We ran r2SCAN+rVV10 on C16H12N4O4Zn (C2/c, No. 15) and found that its atomic volume is 10 Å³/atom.
When NbHf2Te2 (I4/mmm, No. 139) is calculated with r2SCAN+rVV10, the incompressibility is 59 GPa.
When PtMgY2O6 (P2_1/c, No. 14) is calculated with r2SCAN, the theoretical smallest same-k valence-to-conduction gap with SOC is 2.56 eV.
We ran r2SCAN+rVV10 on SrSbF (P2_1/m, No. 11) and found that its average Sr Bader charge is 1.58 e, its average Sb Bader charge is -0.70 e and its average F Bader charge is -0.88 e.
We ran r2SCAN+rVV10 on CuNaCs2Cl6 (Fm-3m, No. 225) and found that its avg. Bader vol. (Cs) is 34.9 Å³, its avg. Bader vol. (Na) is 8.9 Å³, its avg. Bader vol. (Cu) is 9.4 Å³ and its avg. Bader vol. (Cl) is 29.4 Å³.
We ran r2SCAN on Ga3CuTa2 (P6_3/mmc, No. 194) and found that its elastic constant C11 is 319 GPa, its elastic constant C12 is 104 GPa, its elastic constant C13 is 107 GPa, its elastic constant C33 is 373 GPa and its elastic constant C44 is 108 GPa.
When Au2Ca3Sb2 (C2/m, No. 12) is calculated with r2SCAN+rVV10, the wavelength of the reflectance dip is 670 nm and the dip reflectance is 37 %.
When Sr10Ge6F (I-42m, No. 121) is calculated with r2SCAN, the number of electrons in occupied 4s states per Ge atom is 1.7, the germanium 4s band centre (filled states only, Fermi level at zero) is -7.33 eV, the number of electrons in occupied 4p states per Ge atom is 4.1, the germanium 4p band centre (filled states only, Fermi level at zero) is -1.10 eV, the number of electrons in occupied 2p states per F atom is 5.8 and the fluorine 2p band centre (filled states only, Fermi level at zero) is -6.87 eV.
When Rh2LaCaAs2 (Imm2, No. 44) is calculated with r2SCAN, the interband contribution to ε2 at 3 eV is 8.5 and the interband contribution to ε2 at 5 eV is 7.4.
We ran r2SCAN+rVV10 on K2O2Cl2 (P-3m1, No. 164) and found that its density of states effective mass for electrons is 21 mₑ, its Nc at room temperature is 2.5e+21 per cm³, its ΔE to next CB (same spin) is 0.00 eV, its energy of the opposite-spin conduction band minimum above the CBM is 3.62 eV, its effective mass of a hole (m*h) is 4.1 mₑ and its mdh* is 4.9 mₑ.
We ran r2SCAN+U+rVV10 on Mn2Tl3NaCl8 (P-3m1, No. 164) and found that its mean local plus induced spin moment per Mn atom is 5 Bohr magnetons.
When BiCdS2Cl (Pnma) is calculated with r2SCAN, the average Bi Bader charge is 1.40 e, the average Cd Bader charge is 1.09 e, the average S Bader charge is -0.90 e and the average Cl Bader charge is -0.69 e.
We ran r2SCAN+rVV10 on SnCdRb2Te4 (I-42m, No. 121) and found that its shear modulus G is 12.3 GPa, its Young modulus is 30.7 GPa, its Poisson's ratio (μ) is 0.25, its D_calc is 5.28 g/cm^3, its bulk modulus under hydrostatic loading is 20.0 GPa and its A^U is 0.22.
We ran r2SCAN on MgZr3Co8 (R3m) and found that its m(Mg) is -0.06 Bohr magnetons.
We ran r2SCAN on CuInZrSe3 (Cmcm) and found that its ΔE(VB1–VB2) is 0.04 eV.
When YAlGeO5 (C2/c) is calculated with r2SCAN, the theoretical lowest direct bandgap is 4.25 eV.
We ran r2SCAN+rVV10 on C7H6Cl2N2S (P-1, No. 2) and found that its rate of change of the band gap with pressure is -110 meV/GPa, its theoretical ∂Eg/∂(ln V) is 1.23 eV, its theoretical slope of the minimum direct gap vs. ln(V/V0) is 0.86 eV and its bulk modulus under hydrostatic loading is 11.2 GPa.
When FeZrSi2 (Pnma, No. 62) is calculated with r2SCAN, the atomic volume is 14 Å³/atom.
We ran r2SCAN on La4Rh3Pd (Pmm2) and found that its reflectance at 450 nm is 54 %, its reflectance at 550 nm is 57 %, its reflectance at 633 nm is 55 % and its reflectance at 650 nm is 55 %.
When AcCeRb2Te4 (P2/m, No. 10) is calculated with r2SCAN+rVV10, the minimum Ce–Te interatomic distance is 3.23 Å, the minimum Ac–Te interatomic distance is 3.32 Å and the minimum Rb–Te interatomic distance is 3.63 Å.
We ran r2SCAN on BiPdBa4 (C2/c, No. 15) and found that its modulus of the bismuth nuclear quadrupole coupling e²Qq/h is 67.8 MHz and its highest-frequency Bi NQR line is 10.7 MHz.
When 6H-perovskite CaBa3Sb2O9 is calculated with HSE06, the theoretical lowest direct bandgap is 5.25 eV, the theoretical band gap including spin-orbit coupling is 5.26 eV and the theoretical smallest same-k valence-to-conduction gap with SOC is 5.26 eV.
We ran r2SCAN on MnZr3 (Immm, No. 71) and found that its minimum Zr–Mn interatomic distance is 3.07 Å and its minimum Zr–Zr interatomic distance is 3.07 Å.
When PdSr8Ge2 (C2/m, No. 12) is calculated with r2SCAN, the plasma frequency is 1.52 eV, the rms electron group velocity at EF is 2.70 ×10⁵ m/s, the λ × ρ0 is 63.6 ×10⁻¹⁶ Ω m², the min. plasma freq. is 1.28 eV, the maximum plasma frequency is 1.71 eV and the ρ × λ (best axis) is 53.5 ×10⁻¹⁶ Ω m².